First-principles data

Within r2SCAN, RuLaGe3 (I4mm) is found to have an rms thermal displacement of La atoms parallel to c at 298 K of 0.084 angstrom, a 298 K rms displacement ⟨u_⊥c²⟩^(1/2) of lanthanum atoms of 0.082 angstrom, an rms thermal displacement of Ru atoms parallel to c at 298 K of 0.067 angstrom, a 298 K rms displacement ⟨u_⊥c²⟩^(1/2) of ruthenium atoms of 0.067 angstrom, an rms thermal displacement of Ge atoms parallel to c at 298 K of 0.082 angstrom and a 298 K rms displacement ⟨u_⊥c²⟩^(1/2) of germanium atoms of 0.091 angstrom.
Within r2SCAN, SnTiO4 (I-4m2) is found to have an rms thermal displacement of Ti atoms parallel to c at 298 K of 0.061 angstrom, a 298 K rms displacement ⟨u_⊥c²⟩^(1/2) of titanium atoms of 0.077 angstrom, an rms thermal displacement of Sn atoms parallel to c at 298 K of 0.063 angstrom, a 298 K rms displacement ⟨u_⊥c²⟩^(1/2) of tin atoms of 0.059 angstrom, an rms thermal displacement of O atoms parallel to c at 298 K of 0.072 angstrom and a 298 K rms displacement ⟨u_⊥c²⟩^(1/2) of oxygen atoms of 0.091 angstrom.
Within r2SCAN, Ag3LaP2S8 (C2/c) is found to have a r.m.s. amplitude of vibration of phosphorus parallel to the a axis at 298 K of 0.114 angstrom, a u_rms(P) along b at 298 K of 0.114 angstrom, an rms thermal displacement of P atoms parallel to c at 298 K of 0.111 angstrom, a r.m.s. amplitude of vibration of sulfur parallel to the a axis at 298 K of 0.136 angstrom, a u_rms(S) along b at 298 K of 0.135 angstrom and an rms thermal displacement of S atoms parallel to c at 298 K of 0.135 angstrom.
AgGaSiS4 (I-4) was studied in r2SCAN, where its rms thermal displacement of Ag atoms parallel to c at 298 K equals 0.153 angstrom, its 298 K rms displacement ⟨u_⊥c²⟩^(1/2) of silver atoms equals 0.149 angstrom, its rms thermal displacement of Ga atoms parallel to c at 298 K equals 0.107 angstrom, its 298 K rms displacement ⟨u_⊥c²⟩^(1/2) of gallium atoms equals 0.100 angstrom, its rms thermal displacement of Si atoms parallel to c at 298 K equals 0.095 angstrom and its 298 K rms displacement ⟨u_⊥c²⟩^(1/2) of silicon atoms equals 0.099 angstrom.